With r²SCAN+rVV10, we obtain for an inhibitor layer of CF3COOH (bound by CF3COOH → C2O2F3* + ½ H2) on clean Cu(111) (1.48 nm² surface unit cell, packing density 0.7 molecules/nm²) a mean d_O-Cu at the adsorbate-surface interface of 1.99 Å, an average Bader charge on each molecule's largest adsorbed fragment of -0.71 e and a Δμ_z of the cell relative to the uninhibited surface, with z along the outward normal and positive meaning positive end outward of -0.29 e Å.